Calculated properties

ScYSrTe$_{4}$ [P2/m, No. 10]; r2SCAN meta-GGA (remark: without LO-TO splitting); highest phonon wavenumber at q = 0 (without LO–TO splitting) 224 cm-1